Simulation summary

## rubidium silver rhodium chloride Rb2AgRhCl6 in Fm-3m
r2SCAN meta-GGA results
energy of formation: -1.40 eV per atom

## magnesium mercury zinc selenide Mg3HgZn4Se8 in P3m1, biaxially strained by -1% in the (0001) plane
HSE06 hybrid DFT results
volume: 24.8 Å³ per atom

## BeCu2GeTe4 in I-4
HSE06 hybrid DFT results
volume: 25.6 Å³ per atom

## sodium titanium selenide NaTiSe2 in C2/c
DFT (PBEsol) results
remark: doubtful: it relaxed to a cell whose proportions differ from the given one's by over 8%
largest spin moment on one atom: 0.844 μB

## Pb3Hg2S3Te2 in I-4m2, on the lattice of Cd3Hg2S3Te2
r2SCAN meta-GGA results
mean electron mass: 0.40 electron masses

## Al2SeSCl2 in Pm, uniaxial [010] strain of -2.4%
MN12-SX results
mean electron mass: 0.51 electron masses

## hafnium vanadium sulfide Hf2VS6 in R-3, biaxially strained by +3% in the (0001) plane
DFT-LDA results
net moment: 0.11 μB per atom

## calcium niobium nitride Ca2NbN3 in C2/c, biaxially strained by -2% in the (010) plane
r2SCAN meta-GGA results
volume: 15.3 Å³ per atom

## B5P2BiSb2 in R3m
PET-OMat-S (machine-learned potential) results
bulk modulus: 109 GPa

## TiSn3O8 in Immm, +1% biaxial strain in the (001) plane
HSE06 hybrid DFT results
volume: 11.8 Å³ per atom

## niobium molybdenum lead germanide Nb3Mo3PbGe in R3, uniaxial ε_[0001] = +3%, ε⊥ = 0
r2SCAN meta-GGA results
calculated band gap: 0.00 eV

## intermetallic U2CoPtGa in Pmc2_1
DFT (PBEsol) results
volume: 17.4 Å³ per atom